Computed values

formula	space group	method	result
SnKFrO3	#15	r2SCAN shifted to the HSE06 gap	n (E ∥ a, λ = 589 nm) 1.80; n (E ∥ b, λ = 589 nm) 1.83; refractive index n for 589 nm light polarised normal to (001) 1.86
LaPd6Al12	R-3m	r²SCAN	absorption cross section per particle volume (C_abs/V) for a small sphere immersed in water, 400 to 700 nm 12 μm²/μm³; absorption cross section per particle volume (C_abs/V) for a small sphere immersed in water, 700 to 1350 nm 4.4 μm²/μm³
Sr2Ca17	R-3m	r²SCAN	site-resolved magnetic moment (Sr) 0.05 Bohr magnetons
TaNb2Se4	C2/m	r²SCAN	compression modulus 94 GPa
(H3O)4(SO4)2·9H2O	#8	r2SCAN+rVV10	calculated smallest direct band-gap energy Eg,dir 5.91 eV
GaScCa2O	#123	r²SCAN	mean atomic volume 19.6 A^3/atom
C12H12Br2N2Zn	#2	r2SCAN with spin–orbit coupling	spin-orbit-induced spin splitting in the valence band 0.00 meV; valence-band spin-splitting coefficient α 0.00 eV Å; CB spin splitting 0.00 meV; spin-splitting strength α in the conduction band 0.00 eV Å
W3V5O20	#1	HSE	largest magnitude of the magnetisation integrated over one V-centred atomic sphere 0.70 Bohr magnetons; largest magnitude of the magnetisation integrated over one O-centred atomic sphere 0.11 Bohr magnetons
Ca3SiN	#221	r²SCAN	N_3d(EF) of Ca in states/(eV·Ca atom) 0.30; N_3p(EF) of Si in states/(eV·Si atom) 1.64; N_2p(EF) of N in states/(eV·N atom) 0.27
C2H2N8O3Pb	#15	r2SCAN+rVV10 shifted to the HSE06 gap	direct absorption onset at α = 1 μm⁻¹ 4.26 eV; calculated optical absorption onset relative to Eg 0.03 eV; direct absorption onset at α = 10 μm⁻¹ 4.34 eV; direct optical absorption coefficient α at λ = 589 nm 0.00 per μm; η_max of an ideal 0.5 μm thick solar cell (direct transitions only) 0.0 %
PbGa2Se2S2	Cccm	r2SCAN+rVV10	mean atomic volume 24.6 A^3/atom
ordered Sr0.5Ca3.5Mn3TiO10	#1	r2SCAN+U	shortest Ti–O distance 1.77 Å; shortest Mn–O distance 1.89 Å; shortest Ca–O distance 2.24 Å; shortest Sr–O distance 2.49 Å
Ag6In3Ga2	P-1	r²SCAN	shortest Ag–Ga distance 2.66 Å; shortest Ag–In distance 2.81 Å
Al12Cu6Ba	#166	r²SCAN	barium electric field gradient (Vzz) -5.07 ×10²¹ V/m²; EFG asymmetry (Ba) 0.00; magnitude of e²qQ/h at the Ba site 28.9 MHz; highest pure quadrupole resonance frequency of barium 14.5 MHz; copper electric field gradient (Vzz) 1.12 ×10²¹ V/m²; EFG asymmetry (Cu) 0.15
NpCoPb2O8	#65	r²SCAN	Co spin moment magnitude (with SOC) 2.51 Bohr magnetons; Np spin moment magnitude (with SOC) 0.93 Bohr magnetons
SnGa14In	#38	r²SCAN	indium electric field gradient (Vzz) 3.99 ×10²¹ V/m²; EFG asymmetry (In) 0.45; magnitude of e²qQ/h at the In site 74.4 MHz; highest pure quadrupole resonance frequency of indium 12.2 MHz; tin electric field gradient (Vzz) -4.46 ×10²¹ V/m²; EFG asymmetry (Sn) 0.50
InSbBr6	#5	r2SCAN+rVV10	shortest In–Br distance 2.69 Å; shortest Sb–Br distance 2.81 Å
RhGdSi	#62	r²SCAN	mean atomic volume 18.2 A^3/atom
Ag2PtBa	#160	r²SCAN	shortest Pt–Ag distance 2.73 Å; NN Ag–Ag separation 2.79 Å; shortest Ba–Ag distance 3.12 Å
In4IrS	#74	r²SCAN	mean imaginary part of the interband dielectric function from 800 to 2500 nm 15
C8H8Cl4N4Pt	#64	HSE	calculated bandgap 3.49 eV
Zn11ZrMg	#12	r²SCAN	average Bader volume of Mg 5.4 Å^3; average Bader volume of Zr 17.3 Å^3; average Bader volume of Zn 15.8 Å^3
SrCuGaSi2	I-4m2	r²SCAN	DOS at the Fermi level 0.16 per eV per atom
Ni2LaCaSb2	#194	r²SCAN	unscreened Drude plasma frequency ħω_p 3.22 eV; lowest of the three principal unscreened plasma energies 1.22 eV; lowest plasmon frequency 13.07 eV; plasmonic quality factor −ε1/ε2 at 633 nm 0.01; fraction of incident sunlight absorbed by an opaque specimen 54 %; visible light transmittance of a 10 nm film 44 %